DFT results

He_i migration in tetragonal WSi2 in I4/mmm ([001] direction, where diffusivity is lowest) was studied in PBEsol + harmonic transition-state theory on rescaled r²SCAN geometries and vibrations (remark: not checked against measurements; most of the impurity would be trapped at vacancies, so a measured diffusivity would be lower), where its log₁₀ D (D in m²/s) at 100 °C equals -24.6, its log₁₀ D (D in m²/s) at 400 °C equals -16.0, its log₁₀ D (D in m²/s) at 800 °C equals -12.0, its diffusion activation energy Q (from the slope of the Arrhenius plot at 400 °C) equals 1.43 eV and its base-10 logarithm of the Arrhenius prefactor for diffusion in m²/s at 400 °C equals -5.3.